O diffusion along the Σ3 (112)[1-10] symmetric tilt grain boundary in bcc Ta was studied in RPBE (remark: the same calculation in r2SCAN missed its lab check), where its Q ∥ [1-10] (incl. any defect formation) equals 1.29 eV, its Q ∥ [11-1] (incl. any defect formation) equals 1.27 eV, its activation energy difference relative to bulk diffusion, along the easiest direction equals 0.37 eV and its activation enthalpy of s·δ·Dgb relative to volume diffusion, lowest-energy direction equals 0.07 eV.
Within LDA, HfO2 in the polar orthorhombic Pca2_1 structure with Se substituted on 1.56% of the anion sites (stress-free, Hf32O63Se cell, single domain, axis 1 the long one and 3 along the polarization as counted from fluorite) (remark: not checked against measurements) is found to have a piezoelectric constant e33 of -1.49 C/m², a piezoelectric constant e31 of -1.26 C/m², a piezoelectric constant e32 of -1.37 C/m², a piezoelectric constant e15 of -0.17 C/m² and a piezoelectric constant e24 of 0.73 C/m².
C diffusion along the Σ7 (321)[-111] symmetric tilt grain boundary in fcc Cu was studied in RPBE (remark: the same calculation in r2SCAN missed its lab check), where its Q ∥ [-111] (incl. any defect formation) equals 0.63 eV, its Q ∥ [1-45] (incl. any defect formation) equals 0.63 eV, its activation energy difference relative to bulk diffusion, along the easiest direction equals -0.43 eV and its activation enthalpy of s·δ·Dgb relative to volume diffusion, lowest-energy direction equals -0.89 eV.
Within PBEsol, the band of the C-H stretch of CH2 bonded to C and Ir (mixed with the antisymmetric C-H stretch of CH3 bonded to C; the higher in wavenumber of 2 such; one mode per cell) at the reacting site after the step ZnEt* → Zn* + Et* (earlier: ZnEt2 dissociates at its bond to Et) on bare Ir(111) surface (1.0 nm² cell) (remark: the product may have lower forms) is found to have a mean length of the bonds involved in the stretch of 1.106 Å.
An O atom (neighbours Ga at 1.99 Å (which has 5 O), Ga at 2.00 Å (5 O), In at 2.22 Å (5 O), In at 2.27 Å (6 O)) in amorphous InGaZnO4 of low density (4.75 g/cm³) (defect-free, quenched sample 5, 1 eV broadening, energy scale calibrated to ZnO's measured peak) was studied in r2SCAN with a full core hole (remark: not checked against measurements; a learned potential made the glass), where its O K-edge XAS peak cross-section (1st of 3 peaks) equals 1.10 Mb, its O K-edge absorption cross section at the 2nd of 3 peaks equals 0.77 Mb and its oxygen K-edge X-ray absorption cross section at peak 3 of 3 equals 0.94 Mb.
The band of the Si-O stretch of OH bonded to Si (mixed with the bend of OH bonded to Si; motion of the slab's own bonds; 7 modes per cell) at the reacting site after the step O-MoOCl3* + NH3 → O-MoOCl2(NH2)* + HCl (earlier: MoOCl4 binds at O-H and loses Cl as HCl) on α-cristobalite SiO2(101) with 4.9 single silanols per nm² (1.6 nm² cell) was studied in r2SCAN+rVV10 (remark: the product may have lower forms), where its mean length of the bonds involved in the stretch equals 1.630 Å, its Cartesian IFC between the bonded atoms in the bond direction equals 26.0 eV/Å² and its relative contribution of the named vibration to the band equals 62 %.
Within TASK, B on Si's site with added H near the interface of SiO2 on Si(001) (model 2) (8.0 Å into the Si from interface 1) (remark: one site in one model; one charge is only metastable; the same calculation in HSE06 missed its lab check) is found to have a trap energy ET − EV for the 0/-1 transition, referenced to the Si valence band of 1.20 eV.
Within DD-r2SCAN, La on Hf's site next to interstitial H in HfO2 (Pca21) (in its lowest form at each charge) (remark: not checked against measurements) is found to have a (0/2−) charge transition level above the VBM of 4.32 eV, a ∂(ε(0/-2) − E_VBM)/∂P of 5 meV/GPa and a ∂(E_CBM − ε(0/-2))/∂P of 6 meV/GPa.
Within PW6B95-D3(BJ)//ωB97X-D3(BJ), the gas-phase oxidative addition Rh(hfac)(CO) + HCl → RhH(hfac)Cl(CO) (hfac: hexafluoroacetylacetonate) (remark: the same calculation in ωB97M-V missed its lab check on activation energies) is found to have a ΔHTS (298 K, singlet, step 1 of 2, vs. separated reactants) of -69.5 kJ mol⁻¹.
Within r2SCAN+rVV10, the band of the O-H stretch of hydrogen-bonded OH bonded to two Al (the lower in wavenumber of 2 such; one mode per cell) at the reacting site after the step O-H* + (O)2MoF4* → (O)3MoF3* + HF (earlier: MoF6 binds at O-H and loses F as HF, then the grafted group loses F as HF to another O-H) on hydroxylated α-Al2O3(0001), with 15.3 bridging OH per nm² (1.4 nm² cell) (remark: such values missed their lab check in r2SCAN+rVV10; the product may have lower forms; rough for a hydrogen-bonded group) is found to have a 0→1 transition wavenumber (Morse oscillator estimate) of 3340 cm^-1.
Within ωB97M-V/SMD//B3LYP-D4, the aqueous reaction H3PO4 + Ga(OH)2(OGaCl2(H2O))(H2O) → P(O)(OH)2(OGaCl2(H2O)) + Ga(OH)3(H2O) (undissociated molecules at 1 mol/L in pure water, no explicit solvent) (remark: checked against only a few measurements) is found to have a reaction free energy at 25 °C of 9.3 kJ mol⁻¹ and an electronic energy change of the reaction of 10.9 kJ mol⁻¹.
The etch step F2(g) → F (on a further Si) + F (on the site's neighbour Si), with none of the surface's bonds parted (the first reaction of F2 near the Si-Si back bond of (*Si)2(*SiH)SiH; doped with P; P in place of a subsurface Si, two bonds from the site) on Si(100)-(2×1), with one H on each dimer atom (1.18 nm² cell) was studied in HSE06-D3(BJ)//r2SCAN+rVV10 (remark: a state is metallic, and so sensitive to the k-mesh; its electronic state is in doubt; its k-points omit Γ, so the gap may be too wide), where its computed Eg of the thin slab before reaction, surface states included equals 0.00 eV.
Within LAK on r2SCAN geometries, an O atom (bonded to 2 In and 2 Ga; 3.95 Å from the defect) at interstitial H (charge -1; as a hydroxyl; nearest metals Ga at 2.4 Å, In at 2.6 Å, Ga at 2.7 Å, Ga at 2.8 Å and Ga at 3.1 Å) in amorphous In-Ga oxide (In:Ga = 1:2) (remark: such values missed their lab check; a learned potential made the glass; metals trap two of the electrons, and in HSE06 such forms are almost never as stable as charge +1; includes a lasting rearrangement of the glass) is found to have a ¹⁷O QCC (C_Q) of -1.40 MHz.
Within ωB97M-V//ωB97X-D3(BJ), the gas-phase protolysis SiH2(N(CH3)2)(OCH3) + CH3OH → SiH(N(CH3)2)(OCH3)2 + H2 (remark: this method missed its lab check on activation energies) is found to have an enthalpy of the singlet transition state relative to the separated reactants at 298 K of 99.7 kJ mol⁻¹.
Within r2SCAN-D4/SMD//B3LYP-D4, the aqueous cleavage of the Si-Si bond of Si(NH2)3-SiH3 (a cluster model of silicon-rich nitride) by water (3 further explicit waters, in pure water, associative path) (remark: this method missed its lab check; the change with temperature is unreliable) is found to have a decadic logarithm of the Eyring–Polanyi rate per bond in s⁻¹ at 80 °C in neat water of 2.0 and a decadic logarithm of the Eyring–Polanyi rate per bond in s⁻¹ at 160 °C in neat water of 2.5.
Within ωB97X-D3(BJ), the gas-phase ligand exchange Sc(Me-amd)Cp2 + BH3 → ScHCp2 + BH2N(C(CH3)(NCH3))(CH3) (Me-amd: N,N'-dimethylacetamidinate) is found to have a reaction entropy ΔSr (298 K, 1 bar) of 23.2 J/(mol K) and a ΔZPE_rxn of 5.4 kJ mol⁻¹.
Within ωB97M-V/SMD//B3LYP-D4, the fifth transition state in the aqueous cleavage of the Si-N bond of Si(NHSiH3)(NH2)2-NH2 (a cluster model of silicon nitride) by HF with H3PO4 (3 further explicit waters, etchant at 1 mol/L, its parts already together, associative path; at this point: Si-N breaks) is found to have a Si–N(leaving group) Wiberg bond index of 0.04, a q_IAO(central Si) of 1.90 e and an IAO partial charge of the leaving nitrogen atom of -0.88 e.
Within HSE06, chlorine substituting for oxygen complexed with an oxygen-site vacancy in tetragonal GeO2 (in the lowest form on its migration path) (remark: not checked against measurements) is found to have a relaxation volume in charge state +1 with the Fermi level at the valence band maximum of 6.3 Å3 and a relaxation volume in charge state +1 with the Fermi level at the conduction band minimum of 14.8 Å3.
AlP:Ge (F-43m, [Ge] = 1.5×10²¹ cm⁻³, 6.25% of the Al sublattice) (periodic array of neutral dopants, at the undoped r2SCAN lattice, no spin-orbit coupling) was studied in HSE06 on r2SCAN geometries (remark: not checked against measurements), where its VBM shift upon doping, with host-core alignment equals -0.047 eV, its valence-band-edge spectral weight after doping equals 99 %, its Ge character of the VBM equals 1.1 %, its ΔEC on doping (host-core aligned) equals -0.073 eV, its spectral weight retained by the conduction band edge equals 99 % and its percentage contribution of germanium to the conduction band minimum (CBM) equals 6.0 %.
Within r²SCAN, an extra Pd atom in amorphous InGaZnO4 (Fermi level at mid-gap) (remark: not checked against measurements; a learned potential made the glass) is found to have a stable charge state q of 2 e.
Within TASK, a Si-site vacancy close to the interface of a HfO2/SiO2 bilayer on Si(001) (7.2 Å into the Si from interface 1, the upper (001) face of Si against SiO2, at a site bonded to 4 Si) (remark: one site in one model; shallow levels aren't counted; a nearby site is lower; a lower state of another sort isn't counted; the defect moves or rebonds away from this site) is found to have a charge state of lowest formation energy with EF at the silicon valence band edge of 1 e and a charge state of lowest formation energy at the Si conduction band minimum of -2 e.
An O atom (bonded to 3 In and 1 Zn; 3.48 Å from the defect) at an O vacancy holding one H (charge +1; as H on metal; the missing O was bonded to 3 In; nearest metals In at 2.0 Å, In at 2.3 Å, In at 3.4 Å, In at 3.6 Å and In at 3.8 Å) in a-InZnO (In:Zn = 2:1) was studied in r²SCAN (remark: such values missed their lab check; a learned potential made the glass), where its ¹⁷O QCC (C_Q) equals 2.17 MHz and its η (EFG) equals 0.89.
Within r²SCAN, niobium diffusion via vacancies in MoSi2 (I4/mmm) (on Mo's site, paired with a vacancy of Mo) (remark: not checked against measurements; may not be converged with the cell's size; a structure wasn't relaxed in its final electronic state) is found to have an impurity–vacancy binding energy (positive if attractive) of 0.03 eV.
RuO4 on chlorinated r-TiO2(110) with terminal and bridging Cl densities of 2.6 and 2.6 nm⁻² (coverage 0.87 per nm², intact) was studied in r2SCAN+rVV10, where its net charge of the adsorbed species by Bader partitioning equals -0.09 e and its ΔE_vac on adsorption equals -0.38 eV.